Calculated properties

Within TASK on r2SCAN geometries, V-substituted 3C-SiC (F-43m) at a doping level of 1.5×10²¹ atoms/cm³ (3.12% of C lattice positions) (non-SOC calculation, ordered array of charge-neutral dopants, undoped r2SCAN cell parameters, dopant point group 3m) (remark: not checked against measurements; the valence band edge is ill-defined) is found to have a calculated mean energy of the second-lowest majority-spin impurity band in the gap above the valence band edge of 1.45 eV, a calculated E_min − E_VBM of the second-lowest majority-spin impurity band in the gap of 1.14 eV, a calculated second-lowest majority-spin in-gap impurity band, top above E_VBM of 1.61 eV, a filling of the second-lowest majority-spin impurity band in the gap of 100 %, a fraction on the vanadium atom of the second-lowest majority-spin impurity band in the gap of 63 % and a neighbor-atom character around V of the second-lowest in-gap impurity band in the majority-spin channel of 6 %.
InAlP₂ in the P-4m2 structure with 3.12% substitution of In by C (3.4×10²⁰ cm⁻³) (ordered alloy host, neutral dopants in a periodic supercell, lattice fixed at undoped r2SCAN values, Cs site, without spin-orbit coupling) was studied in LAK on r2SCAN geometries (remark: not checked against measurements; another form is close in energy, and other methods may prefer it), where its calculated mean energy of the second-lowest majority-spin impurity band in the gap above the valence band edge equals 2.05 eV, its calculated E_min − E_VBM of the second-lowest majority-spin impurity band in the gap equals 1.80 eV, its calculated second-lowest majority-spin in-gap impurity band, top above E_VBM equals 2.23 eV, its filling of the second-lowest majority-spin impurity band in the gap equals 0.0 %, its fraction on the carbon atom of the second-lowest majority-spin impurity band in the gap equals 12 % and its neighbor-atom character around C of the second-lowest in-gap impurity band in the majority-spin channel equals 28 %.